Crystal	Space group	Case	Functional	Result
Au4In3Sn2Sb	#156	neutral V_Au (next to 1 Au, 4 In and 3 Sn), vs. pure elements, 30 atoms/cell	MACE-MPA-0 (machine-learned potential)	defect formation enthalpy ΔHf 0.91 eV
Ca2TaPt3Ge4	#21	Sb_Ge (site 3 of 3), substituted fraction x = 1/12	vdW-DF3-opt2	energy of substitution 0.38 eV
FrNa2Bi	-	film, in (010) orientation,, slab thickness of about 8 Å, indexed in the ordered cell, Na atoms nearest the surface replaced with K	r2SCAN	electron affinity χ 1.58 eV
CaRhIrSn2	#129	-	r2SCAN	cell parameter a 4.460 Å; c lattice constant 10.82 Å